Calculated properties

We ran r²SCAN on orthorhombic Cu5 Pd6 Ti1 [Cmmm, no. 65] and found that its resistivity × MFP, worst axis is 18.7 ×10⁻¹⁶ Ω m².